DFT results

At the r²SCAN+rVV10 with HSE06 band edges level, P63/mmc Ru(10-11) on P6322 SrTa4O11(10-12) (remark: this method failed a lab check: a barrier's change between two metals on one substrate) shows a ΦBn of 1.59 eV and a ΦBp of 3.32 eV.
According to r2SCAN, LaB6/ZnS (110) has an interfacial energy per unit area (γ_int) of 0.89 J m⁻².
At the HSE06 level, Si_Ga substitutional defect at the interface between Pt(001) and GaN(0001) (1.42×10¹⁴ per cm²) (remark: a nearly equal site gives another shift; the cell has a built-in field; a lone dopant may differ; an idealized interface; the same calculation in r2SCAN failed its lab check on Si and Ge) shows an electron barrier height of 1.25 eV and a Schottky barrier height for holes of 1.95 eV.
At the dielectric-dependent PBE0 level, 4H-SiC with an a-Nb0.9Hf0.1O2.45 overlayer (remark: a learned potential made the glass) shows a calculated insulator band gap of 5.353 eV.
According to r2SCAN, crystalline TiWC2/a-HfSiO4, with 2 interfacial O atoms per nm² (remark: a learned potential made the glass) has a separated-electrode WF of 5.109 eV and an unrelaxed W_sep of 1.830 J m⁻².
According to r²SCAN+rVV10, Ta2Ni (110) covered by Al (111) has a separation work of 5.09 J m⁻², a shortest interatomic distance across the interface of 2.36 Å and a ΔΦ (film relative to the substrate) of -0.24 eV.
At the r2SCAN level, W/Ge (111) shows an interfacial energy per unit area (γ_int) of 1.73 J m⁻².
At the HSE06 level, substitutional C on the N site at the Al0.25Ga0.75N/GaN(0001) interface (2.85×10¹⁴ per cm²) shows a segregation energy E_seg from the GaN interior of -0.01 eV, a segregation energy E_seg from the Al0.25Ga0.75N interior of -0.32 eV and a solute energy within Al0.25Ga0.75N referenced to that within GaN of 0.32 eV.
According to HSE06, Ge_Si at the ZrSi2(010)/Si(001) interface (1.69×10¹⁴ per cm²) (remark: an idealized interface; the same calculation in r2SCAN failed its lab check) has an electron barrier height of 0.37 eV and a Schottky barrier height for holes of 0.78 eV.
According to HSE06 with spin–orbit coupling, an AlxGa1−xAs (x = 0.4375)/In0.25Ga0.75As0.3125P0.6875 heterostructure, (001) orientation, at the in-plane lattice constant of GaAs has a CBO (second layer − the first layer) of -0.224 eV, a VBO (first layer − the second layer) of 0.016 eV, a calculated bandgap of the first layer of 1.916 eV and a calculated bandgap of the second layer of 1.708 eV.
At the r²SCAN+rVV10 level, RuSi (110) covered by ZrIr3 (110) (remark: this method failed a lab check: work of separation) shows a separation work of 5.19 J m⁻².
According to HSE06 with spin–orbit coupling, a GaAs1−xSbx (x = 0.8125)/AlxGa1−xSb (x = 0.4375) heterostructure, (110) orientation, at the in-plane lattice constant of GaSb has a CBO (second layer − the first layer) of 0.665 eV, a VBO (first layer − the second layer) of 0.131 eV, a calculated bandgap of the first layer of 0.312 eV and a calculated bandgap of the second layer of 1.107 eV.
At the r²SCAN+rVV10 level, Pnma GdGaO3(110) on P42/mnm TiO2(101) shows a separation work of 1.88 J m⁻², a shortest interatomic distance across the interface of 1.92 Å and an interface dipole of -1.12 eV.
At the r2SCAN level, Si_Ge at the NiGe(010)/Ge(001) interface (1.55×10¹⁴ per cm²) (remark: an idealized interface; this method failed its lab check) shows an energy change on moving the impurity from the main interface site to a substitutional site in the germanium interior of 0.39 eV, a relative energy (Ge site in the 7th atomic layer of Ge vs. main interface site) of 0.39 eV, a dopant energy on the Ge lattice site in the third Ge atomic layer from the interface, relative to the primary interface site of 0.40 eV, a relative energy E_rel on a lattice site in the 1st atomic plane of Ge (main interface site taken as zero) of 0.31 eV, an energy at the Ge site in the second atomic layer of NiGe relative to the main interface site of 0.03 eV and a relative energy ΔE at the substitutional Ge site in the third atomic layer of NiGe (main interface site taken as zero) of 0.00 eV.
At the r²SCAN+rVV10 with HSE06 band edges level, MoP (0001) on top of CdAs2 (110) (remark: this method failed a lab check: a barrier's change between two metals on one substrate) shows a ΦBn of 0.69 eV and a ΦBp of 0.22 eV.
At the r²SCAN+rVV10 with HSE06 band edges level, Pmmn Cu3Sn(100) on P2/c Lu2WO6(101) (remark: this method failed a lab check: a barrier's change between two metals on one substrate) shows a ΦBn of 0.54 eV and a ΦBp of 4.20 eV.
At the r²SCAN+rVV10 level, CsF (110) covered by InS (101) shows a separation work of 0.56 J m⁻², a shortest interatomic distance across the interface of 2.14 Å and an interface dipole of 2.72 eV.
According to r²SCAN with HSE06 band edges, V2Ga5/Si (100) (remark: this method failed its lab check) has a ΦBn of 0.50 eV and a ΦBp of 0.62 eV.
According to r²SCAN+rVV10 with HSE06 band edges, t-ZrO2 (001) deposited on cubic GeTe (100) has a VBO (film − the substrate) of -4.57 eV and a CBO (film − the substrate) of 0.84 eV.
According to r2SCAN, P in place of Ge at the interface of GeO2 on Ge(001) (1.55×10¹⁴ per cm²) (remark: a nearly equal site gives another shift; an idealized interface; this method failed its lab check) has a solute segregation energy ΔE_seg referenced to a bulk-like site in Ge of -1.53 eV and a dopant-induced potential step at the GeO2/Ge interface (positive when GeO2 bands rise relative to Ge) of -1.23 eV.
According to r²SCAN+rVV10, P21/m MoTe2(001) on Pm-3m SmRh(110) has a separation work of 1.43 J m⁻², a shortest interatomic distance across the interface of 2.64 Å and a ΔΦ (film relative to the substrate) of 1.24 eV.
According to r²SCAN with HSE06 band edges, EuSi2 on GaSb(110) (remark: this method failed a lab check: a barrier's change between two contacts on one III–V crystal; this method failed a lab check: a barrier's change between two nitrides or other such compounds on Si or Ge) has a ΦBn of 0.39 eV and a ΦBp of 0.15 eV.
According to a dielectric-dependent hybrid with spin–orbit coupling, a CaZrxTi1−xO3 (x = 0.25)/KSbO3 heterostructure, (001) orientation, at the in-plane lattice constant of SrTiO3 (remark: this method failed a lab check: barrier for electrons) has a CBO (second layer − the first layer) of -3.064 eV.
At the r²SCAN with hybrid band edges level, amorphous Si0.9Ta0.1O1.49N0.37 on GaN (remark: a learned potential made the glass; this method failed a lab check: barrier for electrons) shows a conduction band offset (barrier for electrons) of 3.332 eV.
According to r²SCAN+rVV10, Fdd2 Au2O3(010) on F-43m AlSb(110) has a separation work of 2.94 J m⁻², a shortest interatomic distance across the interface of 1.71 Å and an interface dipole of 1.92 eV.
According to r²SCAN+rVV10, HfRu (110) covered by YGa2 (10-11) has a separation work of 3.05 J m⁻², a shortest interatomic distance across the interface of 2.54 Å and a ΔΦ (film relative to the substrate) of -0.31 eV.
At the r²SCAN+rVV10 level, Mg2V2O7 (001) covered by CoSi2 (110) shows a shortest interatomic distance across the interface of 1.70 Å and an interface dipole of 0.52 eV.
At the r²SCAN+rVV10 level, a film of Sb (0001) on TaN-terminated Ta2N (10−11) shows an ideal work of separation (W_sep) of 1.39 J m⁻², an effective work of adhesion min(W_sep, 2γ_metal) of 0.60 J m⁻², an equilibrium contact angle of 0 degrees and a film–substrate separation of 1.93 Å.
According to r²SCAN+rVV10, HfGeTe4 (010) covered by Pd (110) (remark: this method failed a lab check: work of separation) has a separation work of 1.84 J m⁻².
According to r²SCAN+rVV10, Pb(111) on Sn-ended SrSnO3(010) (orthorhombic perovskite structure) has a film–substrate separation of 2.43 Å.
At the r²SCAN+rVV10 level, Cs2S (100) covered by YPt2 (100) (remark: this method failed a lab check: work of separation) shows a separation work of 1.00 J m⁻².
At the r²SCAN+rVV10 level, Ti5Al2C3 (0001) covered by Mo5Si3 (101) shows a separation work of 4.45 J m⁻², a shortest interatomic distance across the interface of 2.42 Å and a ΔΦ (film relative to the substrate) of -0.11 eV.